Calculated properties

PBE run on YCoIrGa2 (space group P4/nmm) finished: incompressibility = 129 GPa
r²SCAN+rVV10 run on α-BeSO4 finished: incompressibility = 39 GPa
r2SCAN run on Yb2PI (space group R-3m) finished: incompressibility = 38 GPa
PBE run on HoV2Ru4Ge2 (space group P4/mmm) finished: incompressibility = 172 GPa
r2SCAN run on Ni3ZnB (space group Pm-3m) finished: incompressibility = 186 GPa
PBE run on NaCeSe2 (space group R-3m) finished: incompressibility = 33 GPa
r2SCAN run on Li2TiWO6 (space group R3) finished: incompressibility = 123 GPa
r2SCAN run on Pt2NiGa (space group I4/mmm) finished: incompressibility = 217 GPa